{"formula": "monoclinic hafnium oxide", "sg": "P21/c, #14", "case": "complex of nitrogen in an interstitial position and titanium replacing hafnium (N_i–Ti_Hf), overall spin moment 0 μB when the defect charge is -1, 1 μB when it is -2, metastable arrangement when it is -1", "xc": "r2SCAN meta-GGA", "remark": "one charge is never the lowest (negative U); such energies were too low in their lab check", "vertical emission energy for radiative electron capture at charge state -1 [eV]": 0.19, "E_opt (vertical), electron photoionization to the conduction band from charge -2 [eV]": 1.86}
{"formula": "H-decorated V_O near the interface of HfO2/SiO2/Si(001), model 2", "case": "2.6 Å into the amorphous SiO2 from interface 1, the upper (001) face of silicon against SiO2", "xc": "HISS", "remark": "one site in one model; not checked against measurements", "ΔE_rxn for passivation (ref. molecular H2, EF at Si midgap, neg. = exothermic) [eV]": -0.47}
{"formula": "non-crystalline Ga2O3", "case": "Ga atom (bonded to 4 O; 3.94 Å from the defect) at interstitial H (charge +1; as a hydroxyl; nearest metals Ga at 2.4 Å, Ga at 2.5 Å, Ga at 2.7 Å, Ga at 3.0 Å and Ga at 3.5 Å)", "xc": "HSE06 on r²SCAN geometries", "remark": "such values missed their lab check; a learned potential made the glass; includes a lasting rearrangement of the glass", "gallium-71 quadrupolar coupling C_Q [MHz]": 28.9}
{"formula": "amorphous Ga-Zn-O with Ga:Zn = 1:1", "case": "Ga atom (bonded to 4 O; 3.39 Å from the defect) at an O vacancy holding two H (charge +2; as one H on metal and a hydroxyl; the missing O was bonded to 2 Ga and 1 Zn; nearest metals Ga at 1.8 Å, Zn at 2.2 Å, Ga at 2.9 Å, Zn at 3.1 Å and Ga at 3.2 Å)", "xc": "r2SCAN meta-GGA", "remark": "such values missed their lab check; a learned potential made the glass", "gallium-71 quadrupolar coupling C_Q [MHz]": -19.0, "asymmetry parameter η of the electric field gradient tensor": 0.53}
{"formula": "Zn2SnO4 (P4122) with Cl on 3.12% of the O sites (1.5×10²¹ cm⁻³)", "case": "periodic array of neutral dopants, site beside 3 Zn and 1 Sn, at the undoped r2SCAN lattice, site symmetry 1, no spin-orbit coupling", "xc": "LAK on r²SCAN geometries", "remark": "not checked against measurements", "computed undoped host band gap [eV]": 2.263}
{"formula": "2×1-reconstructed Si(100) slab with both atoms of every dimer singly F-terminated", "case": "C atom (in C6H18N3Ti; bonded to 3 H and N; one of 6 alike) of reacted Ti(NMe2)4 (split into C6H18FN3Ti (with F from the slab, with no bond to the surface) and C2H6N (on Si)), θ = 0.85 nm⁻²", "xc": "r²SCAN ΔSCF on r²SCAN+rVV10 geometries", "remark": "its lab check passed, but had no case like this; other products may be lower", "C 1s binding energy (referenced to the vacuum level of the adsorbate-free surface, calibrated to one measured line) [eV]": 291.45}
{"formula": "F-terminated Ge(110) (one F per surface Ge atom)", "case": "etch step (*Ge)(*GeF)2GeF + H2O(g) → (*Ge)(*GeF)2Ge(OH) + HF(g) (H2O replacing F), 1.36 nm² surface cell", "xc": "r²SCAN+rVV10", "newly formed Ge–O bond distance in the product state [Å]": 1.76}
{"formula": "Al3Pd2", "sg": "P-3m1, #164", "case": "free-standing (11-20) slab, 0.42 nm thick,, thickness of 2 atomic planes", "xc": "RPBE on rescaled r²SCAN geometries", "remark": "not checked against measurements", "energy per atom relative to the bulk crystal at 0 K [eV per atom]": 0.565, "energy relative to bulk, normalised to the nominal surface area (T = 0 K) [J m⁻²]": 1.17}
{"formula": "amorphous multicomponent oxide with In, Ga and Zn cations in a mole ratio of 4:1:1", "case": "metal with a share of the trapped electrons at an O vacancy holding one H (charge -1; with two electrons trapped on metals)", "xc": "r2SCAN meta-GGA", "remark": "such values missed their lab check; a learned potential made the glass; most sites may ionize in a larger cell; some sites aren't minima in HSE06; some sites include a lasting rearrangement of the glass; most sites are probably less stable than at charge +1", "⁷¹Ga nuclear quadrupole coupling constant C_Q (mean absolute value, 9 sites with Ga in that position) [MHz]": 16.1, "magnitude of the weakest ⁷¹Ga NMR quadrupolar coupling C_Q among 9 such Ga sites [MHz]": 8.9, "largest absolute ⁷¹Ga NQCC (C_Q) across 9 sites where that atom is Ga [MHz]": 27.6, "site-to-site variation (1σ) in the magnitude of the ⁷¹Ga nuclear quadrupole coupling constant C_Q among 9 gallium sites [MHz]": 6.0}
{"formula": "V–O bond cleavage in VO(OH)2-OVO(OH)2 (a cluster model of V2O5) by HF2⁻ in aqueous solution", "case": "extra explicit waters: 3, etchant: 1 M, path: new group binds to the metal first", "xc": "ωB97M-V/SMD//B3LYP-D4", "remark": "this method missed its lab check; the change with temperature is unreliable; the metal has fewer neighbors than in many solids, so may react far more easily than its film; the metal may hold too few waters; ωB97M-V's barriers on metals are below measured ones; forms with a further bridge, which can be much lower, were left out", "Δ‡G at 80 °C (greatest increase from the reactants or any preceding local minimum) [kJ/mol]": 40.9, "common logarithm of the transition-state theory (TST) rate per bond per second in 1 molar etchant at 80 °C": 6.8}
{"formula": "molybdenum", "sg": "Im-3m, #229", "case": "Ta_Mo + O_i defect complex, supercell with 108 lattice sites", "xc": "PBEsol on rescaled r²SCAN geometries", "remark": "not checked against measurements; only an order of magnitude, with no vibrational entropy", "common logarithm of the equilibrium pair formation constant at 100 °C (pairs over the product of unbound solutes, each normalised per host atom, at infinite dilution)": 4.3, "common logarithm of the equilibrium pair formation constant at 400 °C (pairs over the product of unbound solutes, each normalised per host atom, at infinite dilution)": 2.7}
{"formula": "wurtzite GaN with Sr on 12.5% of the cation sites and Zr on 12.5% of the cation sites", "case": "stress-free, one quasi-random Ga36Sr6Zr6N48 cell", "xc": "HSE06 on r²SCAN+rVV10 geometries", "remark": "this method missed its lab check", "computed band-gap energy (counting any defect levels) [eV]": 1.98}
{"formula": "Cu2O", "sg": "Pn-3m", "case": "Zn on Cu's site, charge -1", "xc": "r2SCAN meta-GGA", "remark": "such values missed their lab check", "ΔEB(O 1s) relative to the perfect crystal (initial state, mean of 2 atoms 2.0 Å from the defect centre) [eV]": -0.78, "ΔEB(O 1s) relative to the perfect crystal (initial state, mean of 2 atoms 3.2 Å from the defect centre) [eV]": -0.58, "initial-state ΔBE(O 1s) vs. defect-free crystal (single atom at r = 3.4 Å from defect center) [eV]": -0.45}
{"formula": "Hf0.5Zr0.5O2 (Pca2₁) doped with Ce at 12.5% of the cation sublattice", "case": "(001) film, -2% biaxial strain, Hf14Zr14Ce4O64 SQS cell, homogeneous polarization switching via the tetragonal phase", "xc": "DFT (PBEsol)", "remark": "the same calculation in r2SCAN+rVV10 missed its lab check; real films switch at far lower fields", "theoretical intrinsic coercivity from the steepest slope of the polarization-reversal path, forward [MV/cm]": 9.4, "backward intrinsic coercive field (maximum-slope estimate from the switching path) [MV/cm]": 8.4}
{"formula": "wet-etch step in which aqueous HF2⁻ cleaves SiH2(OH)-H at the Si-H bond", "case": "associative pathway, 3 additional explicit waters, etchant concentration 1 mol/L", "xc": "ωB97M-V/SMD//B3LYP-D4", "remark": "this method missed its lab check", "complexation free energy at 25 °C (reactant complex minus separated reactants) [kJ/mol]": 18.4, "ΔG_TS1 relative to the sum of the isolated reactants (Si–F bond making, T = 25 °C) [kJ/mol]": 40.6, "free energy of the adduct intermediate relative to the isolated reactants at 25 °C [kJ/mol]": 29.0, "ΔG(separated reactants → TS2) for Si–H bond cleavage with transfer of H at 25 °C [kJ/mol]": 54.6, "G(product complex) − G(separated reactants) at 25 °C [kJ/mol]": -93.5}
{"formula": "amorphous In-Zn oxide (In:Zn = 1:5)", "case": "O atom (bonded to 4 Zn; 3.68 Å from the defect) at an O vacancy (charge +2; the missing O was bonded to 3 In and 1 Zn; nearest metals In at 2.3 Å, In at 2.4 Å, In at 2.7 Å, Zn at 2.8 Å and Zn at 3.2 Å)", "xc": "r2SCAN meta-GGA", "remark": "not checked against measurements; a learned potential made the glass; without the cell's charged background, about 0.2 eV higher per unit of positive charge; with the core hole its sign may differ", "O 1s binding energy shift in the initial-state approximation, relative to the O mean in the pristine film [eV]": 0.61, "initial-state oxygen 1s core-electron binding energy minus that of the same atom without the defect [eV]": 0.03}
{"formula": "Zn-site-doped ZnO (P63mc, [P]/([P]+[Zn]) = 6.25%, N_P = 2.6×10²¹ cm⁻³)", "case": "neutral dopants in periodic images, cell of undoped host at r2SCAN, Cs, no SOC", "xc": "r2SCAN meta-GGA", "remark": "the same calculation in HSE06 missed its lab check", "optical bandgap increase with EF raised rigidly in the undoped host bands to give the same electron count [eV]": 1.998, "Drude effective mass of the dopant-free host with as many conduction electrons, modelled with rigid bands [mₑ]": 0.584, "unscreened plasma frequency ħω_p (rigid-band model of the undoped host, same electron density) [eV]": 2.50}
{"formula": "NH3-assisted hydrolysis of the Ge–Si bond in the SiGe cluster model GeH(SiH3)(OH)-SiH3 in aqueous solution", "case": "associative pathway, 3 additional explicit waters, etchant concentration 1 mol/L", "xc": "ωB97M-V/SMD//B3LYP-D4", "remark": "this method missed its lab check; ωB97M-V's barriers for Ge and SiGe are far above those from measured etch rates", "Δ‡G at 25 °C (greatest increase from the reactants or any preceding local minimum) [kJ/mol]": 124.5, "common logarithm of the transition-state theory (TST) rate per bond per second in 1 molar etchant at 25 °C": -9.0, "base-10 logarithm of the second-order rate constant per bond in L/(mol·s) from the Eyring equation at 25 °C and infinite dilution": -9.0}
{"formula": "AlN with dual cation substitution by Zn (8.33%) and Hf (8.33%) in the layered-hexagonal (h-BN-type) phase, layers held planar", "case": "epitaxially strained to the (0001) plane of the wurtzite phase at -2% biaxial strain, single Al40Zn4Hf4N48 SQS", "xc": "r2SCAN meta-GGA", "remark": "not checked against measurements", "energy relative to the wurtzite film [meV per formula unit]": 508.3}
{"formula": "Be-doped polar orthorhombic Hf0.5Zr0.5O2 (Pca2₁) with Be on 3.12% of cation sites and charge-compensating vacancies on 1.56% of O sites", "case": "(111) film, 0% biaxial strain, Zr16Hf15BeO63 SQS cell, homogeneous polarization switching via the tetragonal phase", "xc": "r²SCAN+rVV10", "remark": "not checked against measurements; the tetragonal structure is distorted", "ΔEsw (switching barrier) [meV per formula unit]": 43.6, "energy of the polarization-reversed state with respect to the starting state, for a fixed dopant arrangement [meV per formula unit]": 17.4, "half the switched polarization along c [μC cm⁻²]": 46.8, "out-of-plane spontaneous polarization [μC cm⁻²]": 27.3}
{"formula": "amorphous In-Ga oxide (In:Ga = 1:5)", "case": "O atom (bonded to 1 In and 2 Ga at 1.83 to 2.18 Å) (the lower in coupling of 2 such), defect-free, quenched sample 6", "xc": "r2SCAN meta-GGA", "remark": "such values missed their lab check; a learned potential made the glass", "C_Q (e²qQ/h) of ¹⁷O [MHz]": 5.14, "asymmetry parameter η of the electric field gradient tensor": 0.62}
{"formula": "aqueous equilibrium [MoO(OH)3(H2O)] + NO3⁻ + H⁺ ⇌ [MoO(NO3)(OH)2(H2O)2]", "case": "ligand, in any protonation state: nitrate", "xc": "ωB97M-V/SMD//B3LYP-D4 with no outer waters and a literature proton hydration energy", "remark": "not checked against measurements, and ωB97M-V/SMD's mean absolute error on binding constants is 9.3 log units", "decimal logarithm of the equilibrium constant K at 25 °C": -1.8, "standard Gibbs free energy change for the reaction at 25 °C [kJ/mol]": 10.5}
{"formula": "HfZrO4", "sg": "Pc", "case": "Al on Zr's site next to Y on Hf's site, polar orthorhombic phase, Hf and Zr in alternate (001) planes, charge -1, spin 1/2, about C1 symmetry, nucleus: O with 1 Al at 2.00 Å, 1 Zr at 2.06 Å and 1 Hf at 2.17 Å, 2.47 Å from the atom with the most spin", "xc": "DD-PBE0 on HSE06 geometries", "remark": "this charge is never the stable one", "¹⁷O isotropic hyperfine coupling constant [MHz]": -21.8, "axial component of the ¹⁷O hyperfine tensor, (A∥ − A_iso)/2 [MHz]": -18.1, "CQ(¹⁷O) [MHz]": -1.48, "spin density integrated over the atom's Voronoi cell [electrons]": 0.106}
{"formula": "silicon carbide", "sg": "F-43m, #216", "case": "under uniaxial tension along [221], all other stress components relaxed", "xc": "RPBE", "remark": "not checked against measurements", "engineering strain corresponding to the ideal tensile strength [%]": 16.2}